DFT results

Calculations on CaMg2Sb2 (space group P-3m1, #164) with r2SCAN with the gap of HSE06, with independent particles yield a maximum refractive index over all polarization directions at a wavelength of 1550 nm of 3.13.

With r2SCAN with the gap of HSE06, with independent particles, we obtain for Cu8GeS6 (space group Pna21, #33) a maximum refractive index over all polarization directions at a wavelength of 1550 nm of 2.95.

With r2SCAN with the gap of HSE06, with independent particles, we obtain for Cd2Zn2TeSe3 (space group C2) a maximum refractive index over all polarization directions at a wavelength of 1550 nm of 2.59.

Calculations on Cd8TeSe7 (space group F-43m) (gap: G0W0, wavelength: 1550, height: 310) with r2SCAN with the gap of G0W0 from r2SCAN, with independent particles yield a maximum refractive index over all polarization directions at a wavelength of 1550 nm of 2.52.